Compound  Space group  Theory  Calculated minimum direct band gap [eV]
C₂₀H₁₄N₄  P-1  GW (G₀W₀@r²SCAN)  3.998